Calculated properties

sapphire (alumina), As_O, charge 0, spin 1/2, about C2 symmetry; PBEsol on HSE06 geometries; total aluminum spin population: 0.12 electrons; total arsenic spin population: 0.55 electrons; total oxygen spin population: 0.32 electrons